Calculated properties

rhombohedral La2 Ru1 Zn3 (space group R3̄m) by SevenNet-0 (machine-learned potential) (remark: doubtful: it relaxed to a cell whose proportions differ from the given one's by over 8%; without LO-TO splitting) -> highest optical phonon frequency at Γ 192 1/cm
rhombohedral Hg1 Mg2 Se5 Zn2 (space group R3m), under uniaxial strain of +3% in the [112̄0] direction, other dimensions fixed by GGA-PBEsol -> energy difference ΔE with respect to the unstrained lattice 5.555 meV per atom, uniaxial tensile stress (negative in compression) 2.320 GPa
monoclinic Mg4 S4 Se1 Te1 Zn2 (space group Cm), [001]–[010] shear strain: +3% by r²SCAN -> lowest ω_opt(Γ) (< 0 if imaginary) 63.10 1/cm
tetragonal Be4 K1 Sb3 (space group P4/mmm) by MACE-MPA-0 (machine-learned potential) -> C44 11.17 GPa, Voigt-Reuss-Hill Poisson ratio ν_VRH 0.346, longitudinal sound velocity v_l (polycrystalline) 3.768 km/s, transverse sound velocity v_t of the polycrystalline aggregate 1.830 km/s, Debye temperature Θ_D from the average sound velocity 219.0 K
cubic O6 Ra2 Sn1 Zr1 (space group Fm3̄m), +2% (001) biaxial strain by LC-ωPBE -> theoretical minimum direct band gap 10.89 eV
monoclinic Al3 As4 Ga2 In1 Sb2 (space group Cm) by PBEsol+D3(BJ) (remark: doubtful: the gap is so narrow that the bands may be crossed or inverted) -> theoretical minimum direct band gap 0.081 eV
tetragonal Al1 Hf1 Zn1 (space group I4mm) by HSE -> bulk modulus B 98 GPa
monoclinic Ca2 O8 Pb3 (space group C2/m), at 10 GPa by HISS (remark: doubtful: the k-points may have missed a band edge, or a crossing of bands) -> theoretical energy band gap 3.53 eV
tetragonal Ba2 F1 In1 O3 (space group P4/nmm) by vdW-DF3-opt2 -> theoretical minimum direct band gap 2.781 eV
trigonal Al3 In1 N6 Sc2 (space group P3̄m1), +0.8% (0001) biaxial strain by GGA-PBEsol -> lowest ω_opt(Γ) (< 0 if imaginary) 93.20 1/cm, Tr(κ_L)/3 at 300 K 11.00 W/(m K), lattice thermal conductivity perpendicular to the c axis at 300 K 11.91 W/(m K), phonon thermal conductivity along the c-axis at 300 K 9.189 W/(m K), Tr(κ_L)/3 at 300 K with zero isotopic mass variance 11.01 W/(m K)
orthorhombic Ag2 In1 (space group Cmcm), +0.75% (001) biaxial strain by SevenNet-0 (machine-learned potential) -> lowest ω_opt(Γ) (< 0 if imaginary) 46.12 1/cm
rhombohedral C1 Ge3 Sn6 (space group R3m) by GGA-PBEsol -> theoretical energy band gap 0.00 eV
hexagonal Cd1 Hf1 Zn4 (space group P6/mmm) by PET-OMAD-S (machine-learned potential) -> atomic volume 16.3 A^3/atom
cubic H6 Rb3 Rh1 (space group Fm3̄m), ε_[110] = -0.8%, uniaxial by r²SCAN -> atomic volume 16.4 A^3/atom
hexagonal Cd1 La1 Zn1 (space group P6₃/mmc) by r²SCAN -> formation energy -0.37 eV atom⁻¹
W2Mo2Te7Se (space group Pm) by rVV10 -> theoretical energy band gap 0.67 eV